Calculated properties

crystal	space group	case	functional	calculated E<sub>g</sub>^dir [eV]	measured
Cs<sub>2</sub>TeI<sub>6</sub>	Fm-3m	(111) face, 13.4 Å film	HSE06@PBE	2.068	-
In<sub>2</sub>GaSb<sub>3</sub>	P3m1	(11-20) face, 9.0 Å film	DFT-PBEsol	0.868	-
TiSiC2	P3m1	(11-20) surface, 6.5 Å film	HSEsol	1.648	-
SiC	P-6m2	(11-20) face, 10.8 Å film	vdW-DF	1.204	bulk SiC (3C, F-43m): smallest direct gap = 6.0 eV (298 K)